Computed values

With HSE06+D3(BJ), we obtain for TaSnSSe₃ [P3m1, trigonal] a density of states within about 0.4 eV of the Fermi level of 0.245 states/eV per atom.
Calculations on SrCa₃SiGe [Pm, monoclinic] with hybrid DFT (HSE06) yield a density of 2.907 g/cm³, a mean distance to the nearest neighbour of 3.070 Å, a lattice constant a of 7.922 Å, a lattice constant b of 4.893 Å, a lattice constant c of 9.096 Å and a β of the conventional cell of 90.00 °.
Calculations on a (110) slab of Mg₂Sc₃Cu [P4/mmm, tetragonal] (slab thickness = 9.2 Å) with DFT (LDA) yield a density of states within about 0.2 eV of the Fermi level of 1.241 states/eV per atom.
With DFT-PBEsol, we obtain for tin incorporated on the magnesium sublattice in Ba₂MgPtO₆ [Fm3̄m, cubic] (1 out of 4) a substitution energy of 1.13 eV.
Calculations on Fe substituting for Ag (site 2 of 2) in Ag3PSe4 [Pmn21] (1 in 12) with hybrid DFT (HSE06) yield a calculated gap between filled and empty levels of 0.509 eV, a net spin moment of the cell of 3 μB and a largest spin moment on one atom of 3.032 μB.
With DFT (r2SCAN), we obtain for the (001) surface of ZrFe4Si2 [P42/mnm] (3.7 Å film) a mean distance to the nearest neighbour of 2.476 Å, a distance between the film's outermost nuclei of 2.389 Å and a shortest distance between two atoms of 2.386 Å.
Calculations on a (110) slab of VNi [P4/mmm, tetragonal] (slab thickness = 5.3 Å) with DFT-PBEsol yield a work function of 4.48 eV.
Calculations on Li₄Zn₂SiGeS₈ [C2, monoclinic] with SevenNet-l3i5 (machine-learned potential) yield a transverse speed of sound in a polycrystal of 2.702 km/s and an elastic Debye temperature of 330.1 K.
Calculations on AuSn₃Te₄ [R3m, rhombohedral] with DFT-PBEsol yield a density of states within about 0.4 eV of the Fermi level of 0.420 states/eV per atom.
Calculations on Ni₃PtCu₁₂ [Im3̄m, cubic] with EAM (force field) yield a transverse speed of sound in a polycrystal of 2.497 km/s and an elastic Debye temperature of 367.1 K.
With hybrid DFT (HSE06), we obtain for bismuth incorporated on the tellurium sublattice (site 2 of 2) in Ge₇S₂Se₃Te₂ [Cm, monoclinic] (1 out of 6) a calculated gap between filled and empty levels of 0.000 eV.
With DFT-PBEsol, we obtain for a neutral palladium vacancy (site 1 of 4) in Mn₂Pd₉Al [P4/mmm, tetragonal] (periodic cell with 48 atoms) a density of states within about 0.4 eV of the Fermi level of 0.833 states/eV per atom, a spin polarisation near the Fermi level of 7.65 %, a net spin moment of the cell of 34.08 μB and a largest spin moment on one atom of 3.885 μB.
With MS1, we obtain for a (010) slab of GaAlAsSb [Cm, monoclinic] (slab thickness = 10.6 Å) a work function of 4.41 eV.
Calculations on the (0001) surface of Au3ZnSn3 [R-3] (11.5 Å film) with DFT (r2SCAN) yield a work function of 4.57 eV.
With r2SCAN+D3(BJ), we obtain for HfZr₂SnSe₈ [P3̄m1, trigonal] a calculated widest gap near the Fermi level of 0.633 eV and a calculated gap between filled and empty levels of 0.633 eV.
Calculations on Zn5S2SeTe2 [I-4m2] with DD-PBE0 yield a calculated widest gap near the Fermi level of 1.840 eV and a calculated gap between filled and empty levels of 1.840 eV.
Calculations on lead incorporated on the bismuth sublattice in MgBi₂O₆ [P4₂/mnm, tetragonal] (25% Pb doping) with DFT-PBEsol (remark: doubtful: the moment doesn't fit the electron count, so bands are partly filled on this k-mesh) yield a calculated gap between filled and empty levels of 0.000 eV.
With hybrid DFT (HSE06), we obtain for Ti4CSb2 [I4/mmm] a density of states within about 0.2 eV of the Fermi level of 0.641 states/eV per atom.
Calculations on a (110) slab of ScPtNiSn [F4̄3m, cubic] (slab thickness = 4.5 Å) with hybrid DFT (HSE06) yield a density of states within about 0.2 eV of the Fermi level of 0.511 states/eV per atom.
With r2SCAN+D3(BJ), we obtain for InGa₅TeSe₅ [Cm, monoclinic] a mean electron mass of 0.14 electron masses.
Calculations on strontium incorporated on the lanthanum sublattice in NaLaS₂O₈ [P1̄, triclinic] (1 out of 4) with HISS yield a calculated widest gap near the Fermi level of 8.269 eV, a calculated gap between filled and empty levels of 0.048 eV, a net spin moment of the cell of 1 μB and a largest spin moment on one atom of 0.125 μB.
With DFT-PBEsol, we obtain for Ti₄Co₅Ag [P4/mmm, tetragonal] a density of states within about 0.2 eV of the Fermi level of 0.806 states/eV per atom.
Calculations on the (100) surface of Sr5SSe4 [I4/mmm] (8.7 Å film) with HISS yield a calculated band gap of 3.03 eV.
With mBEEF, we obtain for a neutral selenium antisite on the tin site in K₂SnSe₃ [P1̄, triclinic] (relative to the pure elements, supercell of 36 atoms) (remark: doubtful: it includes the strain energy of another functional's geometry) a defect formation energy of 2.21 eV.
With DFT (r2SCAN), we obtain for strontium incorporated on the cesium sublattice in Cs₂Li₂HfSe₄ [C222, orthorhombic] (1 out of 8) a substitution energy of 1.19 eV.
With BEEF-vdW, we obtain for boron incorporated on the aluminum sublattice in beta-Al₂TiO₅ (1 out of 12) (remark: doubtful: it includes the strain energy of another functional's geometry) a substitution energy of 2.88 eV.
With HSE12s+SOC, we obtain for a (001) slab of PtNiZn₃ [C2/c, monoclinic] (slab thickness = 6.4 Å) a density of states within about 0.2 eV of the Fermi level of 0.349 states/eV per atom.
With DFT (r2SCAN), we obtain for the (11-20) surface of TaNb2C2 [R-3m] (9.4 Å film) a density of states within about 0.2 eV of the Fermi level of 0.594 states/eV per atom.
With hybrid DFT (HSE06), we obtain for a neutral F interstitial in Cs2IrF6 [Fm-3m] (36-atom cell) a density of states within about 0.4 eV of the Fermi level of 0.230 states/eV per atom, a spin polarisation near the Fermi level of -85.86 %, a net spin moment of the cell of 5 μB and a largest spin moment on one atom of 0.720 μB.
Calculations on hafnium incorporated on the zirconium sublattice in γ-ZrH [P4₂/mmc, tetragonal] (25% Hf doping) with DFT (r2SCAN) yield a lattice constant a of 3.239 Å, a lattice constant c of 4.922 Å, a mean distance from the doped site to its 4 nearest neighbours of 2.012 Å and a change in volume per atom of -1.616 %.
With r2SCAN+rVV10, we obtain for carbon incorporated on the nitrogen sublattice (next to 4 Sc and 2 Y) in YSc₂N₃ [Pmmn, orthorhombic] (4.17% C doping) (remark: doubtful: the moment doesn't fit the electron count, so bands are partly filled on this k-mesh) a net spin moment of the cell of 0.664 μB and a largest spin moment on one atom of 0.297 μB.
Calculations on Ta₄Co₃Ru₅Al₄ [P4̄3m, cubic] with PET-OMat-S (machine-learned potential) yield an energy of formation of -0.58 eV per atom.